Simulation summary

a cubic ZrB<sub>12</sub>(100)/4H SiC(11-20) junction was studied in r²SCAN+rVV10 (remark: this method failed a lab check: work of separation), where its work of interfacial separation equals 3.73 J/m². Within r²SCAN, the a-Mg<sub>0.9</sub>Sc<sub>0.1</sub>O<sub>1.05</sub>/GaN heterojunction (remark: a learned potential made the glass) is found to have a ρ (insulator) of 2.980 g/cm^3 and an ion-clamped dielectric constant of the insulator of 3.023. Within r²SCAN, the ScPt/Si(111) interface is found to have an interfacial energy σ of 0.19 J/m². Within r²SCAN+rVV10, a tetragonal FePt(001)/cubic LaMg<sub>2</sub>(100) junction is found to have a work of interfacial separation of 3.60 J/m², a smallest cross-interface atomic separation of 2.58 angstrom and an interfacial contact potential of 1.98 eV. Within r²SCAN, the YAu/AlSb(110) interface is found to have an interfacial energy σ of -0.14 J/m². Within r²SCAN, the Sc<sub>2</sub>Pt/4H-SiC(000-1) interface is found to have an interfacial energy σ of 1.07 J/m². the Ta<sub>2</sub>Co/H-terminated diamond(001) interface was studied in r²SCAN with HSE06 band edges (remark: this method failed its lab check), where its φ<sub>Bn</sub> equals 4.39 eV and its φ<sub>Bp</sub> equals 0.90 eV. Within r²SCAN, the Nb<sub>3</sub>Sn/AlGaN<sub>2</sub>(10-10) interface is found to have an interfacial energy σ of 1.56 J/m².